1. CaNi(AsO4)(OH) (space group P212121, #19), absolute temperature 600 K: r2SCAN+U median mean free path of heat carriers 11 nm, median group velocity of heat-carrying phonons 3.3 km/s, median lifetime of heat-carrying phonons 3.2 ps
2. Sn5O2(PO4)2 (space group P-1, #2), absolute temperature 300 K: DFT (r2SCAN) median mean free path of heat carriers 9.6 nm, median group velocity of heat-carrying phonons 1.4 km/s, median lifetime of heat-carrying phonons 7.4 ps
3. ThWO4(TeO3) (space group P21/c, #14), absolute temperature 300 K: DFT (r2SCAN) median mean free path of heat carriers 6.2 nm, median group velocity of heat-carrying phonons 1.8 km/s, median lifetime of heat-carrying phonons 4.4 ps
4. BaZn2Sb2 (space group Pnma, #62), absolute temperature 300 K: r2SCAN+rVV10 median mean free path of heat carriers 12 nm, median group velocity of heat-carrying phonons 1.6 km/s, median lifetime of heat-carrying phonons 8.1 ps
5. cuspidine-type Gd4Ga2O9, absolute temperature 300 K: DFT (r2SCAN) median mean free path of heat carriers 54 nm, median group velocity of heat-carrying phonons 2.6 km/s, median lifetime of heat-carrying phonons 20 ps
6. HgAl2S4 (space group Fd-3m), at 600 K: DFT (r2SCAN) median mean free path of heat carriers 5.0 nm, median group velocity of heat-carrying phonons 2.5 km/s, median lifetime of heat-carrying phonons 2.3 ps
7. BaLu2O4 (space group Cmcm, #63), absolute temperature 300 K: DFT (r2SCAN) median mean free path of heat carriers 27 nm, median group velocity of heat-carrying phonons 2.4 km/s, median lifetime of heat-carrying phonons 10 ps
8. La2MgSiO6 (space group R-3, #148), absolute temperature 600 K: DFT (r2SCAN) median mean free path of heat carriers 1.6 nm, median group velocity of heat-carrying phonons 2.9 km/s, median lifetime of heat-carrying phonons 0.73 ps
9. Y2TeO6 (space group P212121, #19), absolute temperature 600 K: DFT (r2SCAN) median mean free path of heat carriers 20 nm, median group velocity of heat-carrying phonons 3.2 km/s, median lifetime of heat-carrying phonons 5.5 ps
10. antiperovskite tetracobalt nitride, absolute temperature 600 K: DFT (r2SCAN) median mean free path of heat carriers 4.3 nm, median group velocity of heat-carrying phonons 3.3 km/s, median lifetime of heat-carrying phonons 1.4 ps
11. Rb4La3CeSe8 (space group R-3m, #166), absolute temperature 300 K: r2SCAN+rVV10 median mean free path of heat carriers 18 nm, median group velocity of heat-carrying phonons 1.7 km/s, median lifetime of heat-carrying phonons 9.5 ps
12. La3O3S (space group R-3), at 300 K: DFT (r2SCAN) median mean free path of heat carriers 81 nm, median group velocity of heat-carrying phonons 2.6 km/s, median lifetime of heat-carrying phonons 29 ps